DFT results

Task: estimate the r²SCAN+rVV10 result for a substrate-free ZrO2 film 6 cation layers thick, cut parallel to the (001) plane of the antipolar Pbca crystal (indexed on a 10.1 × 5.3 × 5.1 Å cell, bare, doped with 2 N for O and 1 O vacancy per 53 Å² cell, dopants in the outermost cation layer) (remark: not checked against measurements; includes a lasting rearrangement of the host).
Answer: ⟨N_cat⟩ of N 4, mean distance from N to its bonded neighbours 2.155 Å, avg. N partial charge (Bader) -1.68 e, minimum distance between nitrogen atoms 5.17 Å, minimum distance between N and the oxygen vacancy 2.08 Å and average change in host bond vectors far from the dopant sites 0.02 Å

Q: What does r²SCAN+rVV10 give for a free-standing (001) slab of monoclinic (P21/c) HfO2 with 6 cation layers (2×1 cell, bare, doped with 1 N for O and 1 F for O per 53 Å² cell, dopants in the outermost cation layer) (remark: not checked against measurements)?
A: The ⟨N_cat⟩ of N is 4, the mean distance from N to its bonded neighbours is 2.170 Å, the avg. N partial charge (Bader) is -1.72 e, the ⟨N_cat⟩ of F is 2, the mean distance from F to its bonded neighbours is 2.240 Å and the avg. F partial charge (Bader) is -0.81 e.

Task: estimate the r²SCAN+rVV10 result for a free-standing (001) slab of monoclinic (P21/c) Hf0.5Zr0.5O2 with 6 cation layers (Hf and Zr in alternate planes, 2×1 cell, bare, doped with 1 N for O and 1 F for O per 53 Å² cell, dopants in the outermost cation layer at the face with the lower vacuum level before doping) (remark: not checked against measurements).
Answer: ⟨N_cat⟩ of N 4, mean distance from N to its bonded neighbours 2.140 Å, avg. N partial charge (Bader) -1.63 e, ⟨N_cat⟩ of F 1, mean distance from F to its bonded neighbours 2.000 Å and avg. F partial charge (Bader) -0.78 e